DFT results

r²SCAN predicts that a Zn atom (bonded to 3 O and 2 H; to 4 O without the defect; 1.83 Å from the defect) at an O vacancy holding two H (charge 0; as two H on metals; the missing O was bonded to 2 Ga and 1 Zn; nearest metals Zn at 1.8 Å, Ga at 2.0 Å, Ga at 2.2 Å, In at 3.6 Å and Zn at 3.7 Å) in amorphous InGaZnO₄ cooled from the melt at 270 K/ps (remark: such values missed their lab check; a learned potential made the glass; includes a lasting rearrangement of the glass) has a ⁶⁷Zn quadrupolar coupling constant C_Q of -27.5 MHz and a η (EFG) of 0.33.